AuCaSr3 [Pm-3m]
functional: DFT-PBEsol
isotropically averaged Drude plasma energy: 2.901 eV
product of resistivity and electron mean free path, averaged over directions: 30.80 10⁻¹⁶ Ω m²
Voigt-Reuss-Hill Poisson ratio ν_VRH: 0.276
isotropic aggregate VP: 3.122 km s⁻¹
transverse elastic wave velocity in the polycrystal: 1.736 km s⁻¹
Debye temperature from elastic constants: 162.8 K

Al5Y [P4/mmm]
functional: DFT-r2SCAN
isotropically averaged Drude plasma energy: 7.103 eV
free-carrier plasma energy in the ab plane: 8.299 eV
ħω_p,c: 3.690 eV
product of resistivity and electron mean free path, averaged over directions: 9.026 10⁻¹⁶ Ω m²
in-plane ρλ product: 6.964 10⁻¹⁶ Ω m²
ρ0λ along c: 22.15 10⁻¹⁶ Ω m²